Computed values

* isolated TiO2(100) slab of 10 cation planes built from the α-PbO2-like Pbcn phase, indexed on a 4.5 × 5.5 × 4.9 Å cell, bare: r2SCAN+rVV10 (remark: the same calculation in HSE06 missed its lab check; the k-mesh can miss a band edge) ionisation energy I from bulk Ev (mean of top and bottom faces) 8.15 eV
* freestanding (111)-oriented monoclinic HfO2 (P21/c) thin film with a thickness of 5 cation layers, with 3 HCl taken up on each face per 49 Å² cell: one-shot HSE06 on r2SCAN+rVV10 orbitals and geometries (remark: this method missed its lab check; sensitive to the arrangement of H; the k-mesh can miss a band edge) ionization energy from the bulk VBM at the surface with the higher vacuum level 9.02 eV, E_vac − E_VBM(bulk) on the side with the lower vacuum level 8.96 eV
* a free-standing (111) film of 5 cation layers cut from monoclinic (P21/c) ZrO2, 2×1 cell, bare: r2SCAN+rVV10 (remark: the same calculation in HSE06 missed its lab check; the k-mesh can miss a band edge) ionisation energy I from bulk Ev (mean of top and bottom faces) 7.21 eV
* freestanding (111)-oriented monoclinic Hf0.5Zr0.5O2 (P21/c) thin film with a thickness of 3 cation layers, Hf and Zr in alternate planes, in-plane lattice relaxed, with areas as cut, bare: r2SCAN+rVV10 (remark: not checked against measurements; the k-mesh can miss a band edge) mean ionization potential (IP) of the top and bottom surfaces 7.22 eV, electron affinity χ (two-surface average) 2.81 eV, calculated energy gap (counting any surface states) 4.40 eV